Simulation summary

HSE06 on r2SCAN geometries gives an O atom (bonded to 2 In and 2 Zn; 3.07 Å from the defect) at an O vacancy with one H 3.5 Å away (charge -1; as H on metal; the missing O was bonded to 1 In, 1 Ga and 1 Zn; the metals nearest to the vacant site are Zn at 1.7 Å, In at 1.9 Å, In at 2.4 Å, Zn at 3.3 Å and In at 3.4 Å) in amorphous multicomponent oxide with In, Ga and Zn cations in a mole ratio of 2:1:2 (remark: such values missed their lab check; a learned potential made the glass; it may ionize in a larger cell; metals trap two of the electrons, and in HSE06 such forms are almost never as stable as charge +1) a quadrupole coupling C_Q of ¹⁷O of -1.96 MHz. r2SCAN meta-GGA predicts that Zr on In's site in InAlP2 (space group P-4m2) has a distance from the Zr atom to its nearest neighbour, P (charge +1) of 2.55 Å, a displacement of the Zr atom from the lattice site (charge +1) of 0.02 Å, a distance from the Zr atom to its nearest neighbour, P (charge 0) of 2.55 Å and a displacement of the Zr atom from the lattice site (charge 0) of 0.02 Å.